With r2SCAN+rVV10, we obtain for P4/mmm BaNb4O6(100) on Pmc21 ScAlN2(110) [wurtzite (10-10)] (remark: this method failed a lab check: work of separation) an interface separation energy of 2.21 J/m^2.

Calculations on Ta(110) bonded to Ta$_2$Si(101) (CuAl2 type) with r2SCAN+rVV10 yield a work of interfacial separation per unit area of 4.70 J/m^2, a work of adhesion W$_{ad}$ (at most 2γ_metal) of 4.70 J/m^2, a θ$_c$ of 50 ° and a metal–substrate distance of 1.99 angstrom.